Simulation summary

compound, symmetry, case, theory, remark, E_form [eV]
Si6CGe5, P1, "neutral C-on-Ge antisite (site 3 of 3), 36-atom cell, from the pure elements", optB88-vdW, doubtful: it includes the strain energy of another functional's geometry, 0.69